DFT results

formula  space group  case  theory  remark  net magnetic moment [μB per atom]  lab value
MnSc6As2  -  film, in (10-10) orientation,, roughly 12 angstroms thick, using the ordered phase's crystallographic axes, outermost scandium atoms replaced by titanium  HSE03  -  0.03  -
TaCo5  Cmmm  (100) surface, 7.1 Å film  r2SCAN+rVV10  -  1.20  -
monoclinic Cu6Pt2Mn  C2/m  -  r2SCAN+rVV10  not the ground state  0.47  -
Co3AuSn2  -  (10-10) film, about 11 Å thick (on the ordered crystal's own axes), with Si for the outermost Sn  DFT (PBEsol)  -  0.35  -
tetragonal FeCuSr2O3S  P4/nmm  -  hybrid DFT (HSE06)  doubtful: a reported test of magnetic order or of stability may not show what is said of it  0.62  -
L12 AlFe3  Pm-3m  -  DFT (r2SCAN)  -  1.80  AlFe3 (Fm-3m): saturation moment per atom = 1.3 μB
rhombohedral Ni5PdCo  R3m  -  DFT (PBEsol)  -  0.73  -
MgMnSi  P4/nmm  (100) surface, 9.5 Å film  HSEsol  doubtful: the result may owe much to the strain of another method's geometry  1.19  -
Mn3Sb  -  (111) film, about 9 Å thick, with Rh for the outermost Mn  hybrid DFT (HSE06)  -  1.39  -
monoclinic RuTl2Cl2Br4  C2/m  (001)-oriented surface, 5.8 Å thick film  DFT (PBEsol)  -  0.22  -
Nb2Fe  I4/mcm  (100) surface, 6.0 Å film  hybrid DFT (HSE06)  -  0.74  -
rhombohedral PuCaO4  R-3m  -  PBEsol+U  -  0.33  -
tetragonal MnSi2  I4/mmm  (001)-oriented surface, 3.7 Å thick film  hybrid DFT (HSE06)  -  1.14  -
trigonal CoBr2  P-3m1  free-standing 2D crystal, 2-layer  rVV10  -  1.00  -
rhombohedral VZr3S8  R-3m  free-standing 2D crystal, 2-layer  r2SCAN+D3(BJ)  -  0.08  -
TiAlCoCu2  Cmcm  -  TM  -  0.17  -
orthorhombic V2TiSi6  C222  (001)-oriented surface, 6.4 Å thick film  DFT (r2SCAN)  -  0.35  -
Fe2Pd8Al  C2/m  (001) surface, 5.8 Å film  DFT (r2SCAN)  -  0.81  -
hexagonal NiRu3Mo2  P-6m2  -  hybrid DFT (HSE06)  -  0.17  -
hexagonal Co3RuNb2  P6_3/mmc  -  DFT (PBEsol)  -  0.19  -
FePd2Ni5  C2/m  -  DFT (PBEsol)  -  0.79  -
rhombohedral SnMnTl2Cl6  R-3  (11-20)-oriented surface, 11.1 Å thick film  HSE12  not the ground state  0.50  -
Rh5Co  P-3m1  (10-10) surface, 4.6 Å film  DFT (PBEsol)  -  0.46  -
tetragonal Hg5Mn2  P4/mbm  (100)-oriented surface, 4.9 Å thick film  hybrid DFT (HSE06)  -  1.28  -
tetragonal MoRbPO5Cl  P4/nmm  (100)-oriented surface, 9.7 Å thick film  DFT (PBEsol)  -  0.11  -
cubic MnTe2  Pa-3  -  hybrid DFT (HSE06)  -  0.34  -
tetragonal Fe2B  I4/mcm  (101)-oriented surface, 6.4 Å thick film  MS2  -  1.55  -
tetragonal CrCuSr2O3S  P4/nmm  (100)-oriented surface, 9.7 Å thick film  hybrid DFT (HSE06)  -  0.38  -
monoclinic Zn3Ni4Mn2  C2/m  (001)-oriented surface, 7.4 Å thick film  AM05  -  0.80  -
tetragonal Zn4Cr  I4/m  -  DFT (PBEsol)  -  0.69  -
VSnS4  Pmn21  sheet, 1 layer  r2SCAN+rVV10  -  0.17  -
KFeCl4  P21/c  -  DFT (PBEsol)  -  0.83  -